Calculated properties

Task: estimate the PBEsol result for Fe5PtNi4 (space group P4/mmm, no. 123).
Answer: near-Fermi-level density of states (DOS, window half-width ≈ 0.4 eV) 0.795 states/eV per atom, spin polarization near the Fermi level -39.25 % and max. atomic spin moment m_s 2.640 μB

Q: What does RPBE give for a neutral silicon antisite on the nickel site in RuNiSi4 (space group P4/mmm, no. 123) (supercell size: 24 atoms)?
A: The near-Fermi-level density of states (DOS, window half-width ≈ 0.4 eV) is 0.279 states/eV per atom.

Task: estimate the PBEsol result for a neutral Al vacancy in hcp Al (space group P63/mmc) (72-atom cell) (remark: doubtful).
Answer: near-Fermi-level density of states (DOS, window half-width ≈ 0.4 eV) 0.475 states/eV per atom

Q: What does PBEsol give for a substitutional tantalum impurity at the niobium site in NbVN2 (space group P-6m2, no. 187) (25% Ta substitution)?
A: The near-Fermi-level density of states (DOS, window half-width ≈ 0.4 eV) is 0.205 states/eV per atom.

Q: What does PBE give for A15 Ti3Ir?
A: The near-Fermi-level density of states (DOS, window half-width ≈ 0.4 eV) is 1.268 states/eV per atom.

Task: estimate the AM05 result for a substitutional germanium impurity at the silicon site (next to 2 Pd, 5 Si, 2 Ti and 3 Zr) in Zr2TiPdSi4 (space group Pm, no. 6) (12.5% Ge substitution).
Answer: near-Fermi-level density of states (DOS, window half-width ≈ 0.4 eV) 0.454 states/eV per atom

Task: estimate the LDA result for Ga substituting for Sn in SnO (space group Pmmn) (under -1.6% of biaxial strain in the (100) plane, 25% Ga).
Answer: near-Fermi-level density of states (DOS, window half-width ≈ 0.4 eV) 0.185 states/eV per atom

Q: What does PBEsol give for HfScW2V2 (space group Imm2, no. 44)?
A: The near-Fermi-level density of states (DOS, window half-width ≈ 0.4 eV) is 1.502 states/eV per atom.

Task: estimate the PBEsol result for a substitutional boron impurity at the carbon site (next to 2 Hf and 4 Zr) in HfZr4C2N3 (space group Cm, no. 8) (1 of 6 replaced).
Answer: near-Fermi-level density of states (DOS, window half-width ≈ 0.4 eV) 0.252 states/eV per atom

Task: estimate the PBE result for LuOs3B2 (space group P6/mmm, no. 191).
Answer: near-Fermi-level density of states (DOS, window half-width ≈ 0.4 eV) 0.575 states/eV per atom

Q: What does PBE give for ZrTi5N6 (space group C2/m, no. 12)?
A: The near-Fermi-level density of states (DOS, window half-width ≈ 0.4 eV) is 0.426 states/eV per atom.

Task: estimate the AM05 result for rock-salt ZrN (space group Fm-3m).
Answer: near-Fermi-level density of states (DOS, window half-width ≈ 0.4 eV) 0.322 states/eV per atom

Task: estimate the WC result for Li3TlTe2Se (space group P4/mmm, no. 123).
Answer: near-Fermi-level density of states (DOS, window half-width ≈ 0.4 eV) 0.330 states/eV per atom

Task: estimate the PBEsol result for Ba2NbTiO6 (space group P4/mmm, no. 123).
Answer: near-Fermi-level density of states (DOS, window half-width ≈ 0.4 eV) 0.209 states/eV per atom

Task: estimate the GFN1-xTB (tight binding) result for a neutral Se-on-Mo antisite in TiMoS3Se (space group P3m1) (24-atom cell) (remark: doubtful: it relaxed to a cell whose proportions differ from the given one's by over 8%).
Answer: near-Fermi-level density of states (DOS, window half-width ≈ 0.4 eV) 0.544 states/eV per atom

Q: What does PBE give for Cl substituting for C in Ca2Si3C (space group R32) (1 in 4)?
A: The near-Fermi-level density of states (DOS, window half-width ≈ 0.4 eV) is 0.342 states/eV per atom.

Task: estimate the PBEsol result for a neutral Hf vacancy (site 2 of 2) in Hf4ZrC5 (space group C2/m) (30-atom cell).
Answer: near-Fermi-level density of states (DOS, window half-width ≈ 0.4 eV) 0.289 states/eV per atom

Q: What does PBE give for a substitutional nickel impurity at the chromium site in Sr3CrN3 (space group P63/m, no. 176) (1 of 4 replaced)?
A: The near-Fermi-level density of states (DOS, window half-width ≈ 0.4 eV) is 0.303 states/eV per atom, the spin polarization near the Fermi level is -12.23 %, the cell spin magnetic moment is 1.827 μB and the max. atomic spin moment m_s is 0.709 μB.

Task: estimate the optB88-vdW result for HfZr2TiTe8 (space group P2/m) (remark: doubtful: the average over energy may be far from the value at the Fermi level itself, and can even change the other way).
Answer: near-Fermi-level density of states (DOS, window half-width ≈ 0.4 eV) 0.340 states/eV per atom

Task: estimate the PBEsol result for a substitutional indium impurity at the zirconium site in ZrNbO4 (space group P-4m2, no. 115) (1 of 4 replaced) (remark: doubtful).
Answer: near-Fermi-level density of states (DOS, window half-width ≈ 0.4 eV) 0.415 states/eV per atom

Task: estimate the r2SCAN+rVV10 result for rock-salt HfN (space group Fm-3m).
Answer: near-Fermi-level density of states (DOS, window half-width ≈ 0.4 eV) 0.272 states/eV per atom

Task: estimate the r2SCAN result for a substitutional molybdenum impurity at the tantalum site in TaNbC2 (space group P3m1, no. 156) (1 of 9 replaced).
Answer: near-Fermi-level density of states (DOS, window half-width ≈ 0.4 eV) 0.677 states/eV per atom

Q: What does WC give for NaLiMn2S4 (space group Pmm2, no. 25) (remark: not the ground state; doubtful)?
A: The near-Fermi-level density of states (DOS, window half-width ≈ 0.4 eV) is 0.401 states/eV per atom and the spin polarization near the Fermi level is 45.37 %.

Q: What does r2SCAN give for a substitutional aluminum impurity at the gallium site (site 2 of 3) in Y2CuGa8 (space group Cmmm, no. 65) (1 of 24 replaced)?
A: The near-Fermi-level density of states (DOS, window half-width ≈ 0.4 eV) is 0.326 states/eV per atom.

Q: What does PBEsol give for half-Heusler MgCuSn?
A: The near-Fermi-level density of states (DOS, window half-width ≈ 0.4 eV) is 0.326 states/eV per atom.

Task: estimate the PBE result for a substitutional nitrogen impurity at the oxygen site (next to 1 Hf and 2 Ir) in HfNbIr2O8 (space group C2/m, no. 12) (6.25% N substitution).
Answer: near-Fermi-level density of states (DOS, window half-width ≈ 0.4 eV) 0.268 states/eV per atom

Task: estimate the LDA result for a neutral Ti vacancy in Ti (space group Fm-3m) (27-atom cell).
Answer: near-Fermi-level density of states (DOS, window half-width ≈ 0.4 eV) 1.583 states/eV per atom

Q: What does r2SCAN+SOC give for Se substituting for S in lautite (CuAsS) (space group Pnma) (1 in 8)?
A: The near-Fermi-level density of states (DOS, window half-width ≈ 0.4 eV) is 0.076 states/eV per atom.

Task: estimate the PBE result for SrCa4 (space group I4/m, no. 87) (remark: doubtful: the average over energy may be far from the value at the Fermi level itself, and can even change the other way).
Answer: near-Fermi-level density of states (DOS, window half-width ≈ 0.4 eV) 1.204 states/eV per atom

Task: estimate the AM05 result for a neutral tantalum antisite on the niobium site (site 1 of 2) in HfTaNb2N4 (space group P3m1, no. 156) (supercell size: 32 atoms).
Answer: near-Fermi-level density of states (DOS, window half-width ≈ 0.4 eV) 0.235 states/eV per atom

Q: What does SCAN give for TiSi2TaC4 (space group P3m1, no. 156)?
A: The near-Fermi-level density of states (DOS, window half-width ≈ 0.4 eV) is 0.237 states/eV per atom.

Task: estimate the PBEsol result for InGa3Al4 (space group Pm, no. 6).
Answer: near-Fermi-level density of states (DOS, window half-width ≈ 0.4 eV) 0.385 states/eV per atom